tetragonal Y8Si5As (I-4, #82), neutral point defect As_Si (site 1 of 2), 28-atom supercell by HSE06 -> N(E) within ~0.4 eV of EF 0.583 states/eV per atom
orthorhombic Nb5B2As (Fmmm, #69) by rev-vdW-DF2 -> N(E) within ~0.4 eV of EF 0.321 states/eV per atom
triclinic TiNb2Ta3C6 (P1, #1), neutral point defect Vac_Ta (site 3 of 3), 24-atom supercell by PBEsol (remark: doubtful: it relaxed to a cell whose proportions differ from the given one's by over 8%) -> N(E) within ~0.4 eV of EF 0.283 states/eV per atom
tetragonal Al3Ru2 (I4/mmm, #139), point defect Na_Ru, 1 out of 10 by HSE06 -> N(E) within ~0.4 eV of EF 0.222 states/eV per atom
cubic InLa7 (Fm-3m, #225), neutral point defect In_La (next to 2 In and 10 La), 32-atom supercell by PBEsol -> N(E) within ~0.4 eV of EF 1.384 states/eV per atom
triclinic Cu2C3S3 (P-1, #2) by PBEsol -> N(E) within ~0.4 eV of EF 0.219 states/eV per atom
Y4Bi2AsTe (P2/m) by r²SCAN -> N(E) within ~0.4 eV of EF 0.299 states/eV per atom
tetragonal Al4CuIrRu2 (P4/mmm, #123) by r2SCAN+rVV10 -> N(E) within ~0.4 eV of EF 0.298 states/eV per atom
rhombohedral Cu5Ag2Ni (R3m, #160), point defect Cd_Ag (next to 6 Ag and 6 Cu), 12.5% Cd substitution by r²SCAN -> N(E) within ~0.4 eV of EF 0.407 states/eV per atom
cubic SnNbK2O6 (Fm-3m, #225), neutral point defect Vac_Nb, 40-atom supercell by r2SCAN+rVV10 -> N(E) within ~0.4 eV of EF 0.818 states/eV per atom
trigonal SnNiY (P31m, #157), point defect Al_Sn, 1 out of 9 by HSE06 -> N(E) within ~0.4 eV of EF 0.346 states/eV per atom
CaPt2Ga2 (P4/nmm), neutral Ca vacancy, 30-atom cell by r²SCAN -> N(E) within ~0.4 eV of EF 0.397 states/eV per atom
Hf4Zr3C7 (R-3m), neutral Zr-on-Hf antisite (site 1 of 2), 42-atom cell by PBEsol -> N(E) within ~0.4 eV of EF 0.155 states/eV per atom
Mg9Si5 (P63/m), Zn substituting for Mg (4-fold site), 1 in 18 by r²SCAN -> N(E) within ~0.4 eV of EF 0.069 states/eV per atom
rhombohedral IrRu4 (R-3m, #166) by r2SCAN+SOC -> N(E) within ~0.4 eV of EF 0.963 states/eV per atom
Pd6CuZn2 (Fmmm) by r²SCAN -> N(E) within ~0.4 eV of EF 0.570 states/eV per atom